DFT results

tetragonal tantalum tungsten nitride (TaWN) in #129, (100) facet, 7.7 Å thin film | r2SCAN+SOC (remark: doubtful) | density of electronic states g(E) within roughly 0.2 eV on either side of the Fermi level: 0.554 states/eV per atom
MoCo3Si5 in P3m1, (11-20) surface, 7.5 Å film | DFT (LDA) (remark: doubtful: the k-mesh, or the interpolation on it, may be too coarse) | workfunction: 5.1 eV
hexagonal intermetallic Sc$_3$Ru$_2$PdIn$_3$ in #189 | DFT-PBEsol | formation energy: -0.5 eV per atom
Ca2LaRuO6 in R-3, Re substituting for Ru, 1 in 4 | DFT-HSE06 (remark: doubtful) | calculated maximum bandgap in the neighbourhood of the Fermi energy: 0.914 eV | calculated energy gap between occupied and unoccupied states: 0.000 eV | cell spin magnetic moment: 7 μB | largest single-site spin moment (m$_{max}$): 2.059 μB
D019 Mn$_3$Ga in #194, $\mathrm{W_{Ga}}$ defect, 1/6 substitution | DFT-HSE06 (remark: not the ground state; doubtful) | density of electronic states g(E) within roughly 0.4 eV on either side of the Fermi level: 0.414 states/eV per atom | spin polarisation in the vicinity of the Fermi level: -31.95 % | cell spin magnetic moment: 69.46 μB | largest single-site spin moment (m$_{max}$): 4.095 μB
SrTiO3 in R-3, (11-20) surface, 5.4 Å film | HISS | EA: 1.4 eV [experiment: SrTiO3 (Pm-3m): electron affinity 3.9 eV]
Ga2Al2NP3 in R3m, (11-20) surface, 9.2 Å film | r2SCAN+D3(BJ) | ionisation energy: 5.5 eV
tetragonal intermetallic ScPtAg in #129, (001) facet, 8.7 Å thin film | PET-MAD-S 1.6 (machine-learned potential) | surface energy σ: 1.4 J m⁻²
intermetallic Pd$_4$Ni, (001)-oriented film, ~9 Å thick ({100} of the parent cubic lattice), outermost Pd replaced by Au | DFT-PBEsol | calculated bandgap: 0.0 eV
rhombohedral In$_4$P$_3$As in #160 | DFT-PBEsol | formation energy: -0.2 eV per atom
Ga2S3 in Cm, Ge substituting for Ga (site 4 of 4), 1 in 12 | DFT-HSE06 (remark: doubtful) | calculated maximum bandgap in the neighbourhood of the Fermi energy: 0.736 eV [experiment: undoped Ga2S3 (Cc): band gap 3.2 eV]
GaAlAsSb in P-4m2, neutral Al vacancy (next to 4 Sb), 32-atom cell | DFT-r2SCAN | calculated maximum bandgap in the neighbourhood of the Fermi energy: 0.397 eV | calculated energy gap between occupied and unoccupied states: 0.000 eV